Q: What does optB86b-vdW give for PbTaSe₂ (space group #187)?
A: The E_form is -0.66 eV per atom.